Calculated properties

Calculations on GeO (space group Cmce) with DFT-PBEsol yield a calculated E$_{g}$ of 1.60 eV.
Calculations on ordered Hf$_{0.5}$Ti$_{0.5}$Se$_{2}$ (space group C2/m) with BEEF-vdW yield a calculated E$_{g}$ of 0.00 eV.
Calculations on Ba2VO3H (space group Immm) with Hartree-Fock yield a calculated E$_{g}$ of 12.37 eV.
In the lab, unstrained V3Pd (A15, Pm-3n) shows a band gap of 0 eV (a metal, no gap). With DFT-HSE06, we obtain for A15 V3Pd (space group Pm-3n) (+2.4% shear strain between [110] and [001]) a calculated E$_{g}$ of 0.00 eV.
Calculations on MgCd2Hg2Te5 (space group Imm2) (+4.5% biaxial strain in the (001) plane) with DFT-r2SCAN yield a calculated E$_{g}$ of 0.43 eV.
With TM, we obtain for PtNO$_{2}$F$_{6}$ (space group Cmmm) (at 8 GPa) a calculated E$_{g}$ of 0.00 eV.
With DFT-r2SCAN, we obtain for ordered InP$_{0.5}$As$_{0.25}$Sb$_{0.25}$ (space group P3m1) a calculated E$_{g}$ of 0.00 eV.
Calculations on C$_{7}$H$_{4}$NiO$_{2}$S$_{7}$ (space group C2/c) with HSE06+D3(BJ) yield a calculated E$_{g}$ of 0.89 eV.
With DFT-HSE06, we obtain for Ge2Si7C (space group Imm2) a calculated E$_{g}$ of 0.50 eV.
Calculations on Mg$_{3}$AuIn$_{2}$ (space group P4/mmm) with DFT-PBEsol yield a calculated E$_{g}$ of 0.00 eV.
With HISS, we obtain for YZnSn (space group P6$_{3}$/mmc) a calculated E$_{g}$ of 0.00 eV.
Calculations on ordered Sn$_{0.5}$Ge$_{0.5}$ (space group P6$_{3}$/mmc) with DFT-r2SCAN yield a calculated E$_{g}$ of 0.00 eV.
With DFT (LDA), we obtain for RuNi$_{3}$Al$_{4}$ (space group P4/mmm) a calculated E$_{g}$ of 0.00 eV.
Calculations on ScNbCN (space group P$\bar{6}$m2) with DFT-r2SCAN yield a calculated E$_{g}$ of 0.00 eV.
Measurements on LiNbO3 (R3c) find an optical gap of 3.72 eV (single crystal, nominally pure, congruent composition (Li-deficient), optical transmission edge). With DFT-HSE06, we obtain for LiNbO$_{3}$ (space group R3m) a calculated E$_{g}$ of 4.32 eV.
Calculations on pyrochlore La$_{2}$Zr$_{2}$O$_{7}$ (-1% biaxial strain in the (001) plane) with DFT-PBEsol yield a calculated E$_{g}$ of 3.83 eV.
Calculations on Ba$_{3}$TaTi$_{2}$O$_{9}$ (space group P$\bar{3}$m1) with DFT-HSE06 yield a calculated E$_{g}$ of 0.00 eV.
Calculations on C$_{2}$F$_{4}$ (space group P2$_{1}$/c) (at 6 GPa) with evGW0@r²SCAN yield a calculated E$_{g}$ of 9.69 eV.
In the lab, unstrained WS2 (3R, R3m) shows an optical gap of 2.07 eV. With HSE06+D3, we obtain for 3R-WS$_{2}$ (+3% shear strain between [1-100] and [11-20]) a calculated E$_{g}$ of 1.71 eV.
Calculations on SrPbHf$_{2}$O$_{6}$ (space group Imm2) with DFT-HSE06 yield a calculated E$_{g}$ of 4.71 eV.
In the lab, Cu3SbS4 (famatinite, I-42m) shows a band gap of 0.74 eV (298 K). With DFT-r2SCAN, we obtain for Cu3SbS4 (space group P-43m) (P-42m order) (remark: doubtful: a label or description may not fit the structure that was computed) a calculated E$_{g}$ of 0.00 eV.
With SOGGA, we obtain for RuCo$_{2}$NiPtAl$_{5}$ (space group Amm2) a calculated E$_{g}$ of 0.00 eV.
With DFT-r2SCAN, we obtain for ordered SnS$_{0.75}$Te$_{0.25}$ (space group Cmmm) (at 6 GPa) a calculated E$_{g}$ of 0.00 eV.
Calculations on Cu$_{3}$AgGa$_{2}$Al$_{2}$Te$_{8}$ (space group C2) (-0.8% biaxial strain in the (001) plane) with PBEsol0 yield a calculated E$_{g}$ of 1.60 eV.